ZnCd3Sn4As6Sb2 in P1, no. 1
functional: PBEsol+D3
remark: doubtful: it includes the strain energy of another functional's geometry
mixing energy relative to Cd2Sn2As3Sb and Zn2Sn2As3Sb in the C2 structure: 3.910 meV atom⁻¹